Calculated properties

HISS+SOC predicts that the (100) facet of CuAgLa2 (Pmn21, orthorhombic) (9.4 Å slab) has a work function φ of 3.14 eV.